{"compound": "AgPN2", "space_group": "I-4m2, #119", "method": "r2SCAN", "heat of formation [eV/atom]": -0.05}
{"compound": "Nd3Cu3Sb4", "space_group": "I-43d, #220", "method": "r2SCANh", "heat of formation [eV/atom]": -0.95}